| Compound | Symmetry | Functional | Density [g/cm3] | Average nearest-neighbour interatomic distance [Å] | Lattice constant a [Å] | Cell length b [Å] | c lattice constant [Å] | Angle β between the conventional lattice vectors a and c [°] |
|---|---|---|---|---|---|---|---|---|
| monoclinic ZrNbSn2Te8 | Pm | r2SCAN+D3(BJ) | 6.324 | 2.857 | 7.345 | 3.884 | 13.28 | 90.36 |